compound	space group	case	method	result
AlSb	-	-3.6% (001) biaxial strain	PET-MAD-S 1.6+D3(BJ) (machine-learned potential)	strain energy 17.89 meV/atom; mean in-plane stress σ∥ (positive = tensile) -2.935 GPa
HfIr3	Pm-3m	-	DFT (PBE)	formation enthalpy -0.8 eV per atom
rhombohedral C3Ge2	R-3m	3 GPa	rVV10	volume per atom 11 Å³ per atom
trigonal CHfN2Ti2	P3m1	+2.4% (0001) biaxial strain	PET-OMat-S (machine-learned potential)	strain energy 18.51 meV/atom; mean in-plane stress σ∥ (positive = tensile) 11.42 GPa